orthorhombic lead tin zirconium oxide Pb$_{2}$SnZr$_{3}$O$_{9}$ (Cmmm) | DFT-HSE06 | calculated band gap: 3.15 eV
C18H14O2Se2 (P-1) | r²SCAN+D3(BJ) (remark: doubtful) | hole mass (harmonic mean over directions): 1.492 m_e
rhombohedral bismuth copper oxide BiCuO$_{2}$ (R-3m) | DFT-r2SCAN | mean electron mass: 0.41 electron masses
cubic LiAu$_{2}$ intermetallic (Fd-3m), on the lattice of LiPt2 | DFT-PBEsol | mean distance to the nearest neighbour: 2.746 Å | mean distance from the Au site to its 6 nearest neighbours: 2.596 Å
cubic MnAgCuAl intermetallic (F-43m), -1% biaxial strain in the (001) plane | DFT-r2SCAN | density of states within about 0.2 eV of the Fermi level: 0.334 states/eV per atom | mean Fermi velocity: 8.295 10⁵ m/s | spin polarisation near the Fermi level: -21.32 % | largest spin moment on one atom: 3.880 μB | energy relative to the unstrained cell: 0.135 meV/atom | mean in-plane stress, positive in tension: -0.153 GPa
monoclinic CaS$_{2}$O$_{5}$ (C2/c), on the lattice of CaSe2O5 | DFT-HSE06 | calculated band gap: 5.10 eV
cubic strontium hafnium platinum oxide Sr$_{2}$HfPtO$_{6}$ (Fm-3m), at 5 GPa | DD-RSH-CAM | calculated band gap: 5.00 eV
tetragonal InGaAsSb (P4/mmm), at 1.5 GPa | BEEF-vdW | volume: 24.4 Å³ per atom